DFT results

With DFT (r2SCAN), we obtain for Ca4Hg3Sb (Im-3m) a cell volume per atom of 27 Å³/atom.

With DFT (r2SCAN), we obtain for Cu2MgGeSe2S2 (C2) an E_f of -0.7 eV atom⁻¹.

Calculations on orthorhombic Sc4C2As (Cmcm) with DFT-PBEsol yield an E_f of -0.8 eV atom⁻¹.

Calculations on orthorhombic Sr3Pd2P3(0 0 1) surface (Cmcm) with RPA, on RPBE's structures yield a RPA adsorption energy of H of -0.30 eV, an adsorption energy of CO in the random phase approximation of -1.43 eV and a RPA relative adsorption energy E_ad(H) − E_ad(CO) of 1.13 eV.

With the study of a defect (r2SCAN, along one configuration coordinate), we obtain for Ga on Ge's site in Cu2GeO3 (Cc) a FWHM of the defect emission band at 300 K of 0.19 eV.

With DFT (r2SCAN), we obtain for orthorhombic V3CrIr4 (Cmmm) a shear modulus μ of 130 GPa and a Young's modulus E of 334 GPa.

Calculations on hexagonal MnNi3Ge2 (P63/mmc) with r2SCAN+rVV10 yield an E_f of -0.3 eV atom⁻¹.

With r2SCAN+U, we obtain for MnAl2O4 spinel (Fd-3m) a largest local moment of 4.01 Bohr magnetons, a magnetization of 0.00 T and a ferromagnetic stabilization energy relative to the lowest competing magnetic order of -28 meV per magnetic atom. Experimentally, it has an ordered moment of 3.91 μB (cubic, for Mn, 4.2 K).